First-principles data

[rev-vdW-DF2] α-cristobalite SiO2(101) slab bearing 4.9 single silanols (≡Si-OH) per square nanometer of surface, band of the rock of CH3 bonded to Ga (the lower in wavenumber of 2 such; 2 modes per cell) at the reacting site after the step Hf-O-H* + GaMe3 → Hf-O-GaMe2* + CH4 (earlier: HfCl4 binds at O-H and loses Cl as HCl, then H2O replaces the grafted group's Cl with OH, releasing HCl (three times)), cell area 1.6 nm² (remark: such values missed their lab check in r2SCAN+rVV10; the product may have lower forms): ω_harm (intensity-weighted mean) = 685 cm⁻¹